Calculated properties

formula, space group, system, functional, remark, result
Mg2Sn3O5, "R3m, #160", in the Mg2Zn3O5 lattice, DFT (PBE), -, density of states within about 0.2 eV of the Fermi level 0.317 states/eV per atom
TiCu, "P-6m2, #187", -, r2SCAN meta-GGA, -, density of states within about 0.2 eV of the Fermi level 1.119 states/eV per atom; mean Fermi velocity 2.915 10⁵ m/s
TaNbCN, P3m1, +0.5% biaxial strain in the (0001) plane, DFT (PBE), -, "density of states within about 0.2 eV of the Fermi level 0.420 states/eV per atom; mean Fermi velocity 4.512 10⁵ m/s; energy relative to the unstrained cell 1.059 meV/atom; mean in-plane stress, positive in tension 3.275 GPa"
Hf3MoN2, "Amm2, #38", +2.4% strain applied along the [001] axis, r2SCAN meta-GGA, -, density of states within about 0.2 eV of the Fermi level 0.490 states/eV per atom
GeSb2S4, -, "two-dimensional structure, in the GeSb2Se4 lattice", DFT (PBEsol), doubtful, density of states within about 0.2 eV of the Fermi level 0.147 states/eV per atom
SnSi9, "R3m, #160", in the GeSi9 lattice, WC, -, density of states within about 0.2 eV of the Fermi level 0.092 states/eV per atom
SnGe2Si5, "P3m1, #156", -1.6% (0001) biaxial strain, GFN1-xTB (tight binding), -, "density of states within about 0.2 eV of the Fermi level 0.134 states/eV per atom; energy relative to the unstrained cell 5.852 meV/atom; mean in-plane stress, positive in tension -2.470 GPa"
HfSnSe4, "P2/m, #10", at 4 GPa, DFT-LDA, -, density of states within about 0.2 eV of the Fermi level 0.224 states/eV per atom
Nb3As, "Pm-3n, #223", -, DFT (PBE), doubtful, density of states within about 0.2 eV of the Fermi level 0.465 states/eV per atom
TiMoSe2Te2, "P3m1, #156", -, DFT-LDA, -, density of states within about 0.2 eV of the Fermi level 0.406 states/eV per atom
ZrWN, "Cm, #8", -, DFT-LDA, -, density of states within about 0.2 eV of the Fermi level 0.340 states/eV per atom
GaBC, P-6m2, -, MS2, -, density of states within about 0.2 eV of the Fermi level 0.213 states/eV per atom; mean Fermi velocity 9.012 10⁵ m/s
vanadium(III) chloride, -, "two-dimensional structure, +1.2% in-plane biaxial strain", BLYP, -, "density of states within about 0.2 eV of the Fermi level 0.712 states/eV per atom; spin polarisation near the Fermi level 100 %; largest spin moment on one atom 2.062 μB; energy relative to the unstrained cell 1.398 meV/atom; mean in-plane stress, positive in tension 0.493 N/m"
vanadium dioxyfluoride, "P4/mmm, #123", -, r2SCAN meta-GGA, -, density of states within about 0.2 eV of the Fermi level 0.249 states/eV per atom; mean Fermi velocity 2.663 10⁵ m/s
MoTaS2Se2, "P-6m2, #187", -, PBE+D3(BJ), -, density of states within about 0.2 eV of the Fermi level 0.447 states/eV per atom
hcp elemental silver, "P63/mmc, #194", hcp (A3) input geometry, SCC-DFTB (tight binding), -, density of states within about 0.2 eV of the Fermi level 0.354 states/eV per atom; mean Fermi velocity 11.10 10⁵ m/s; energy relative to the P63/mmc structure 1.64 meV/atom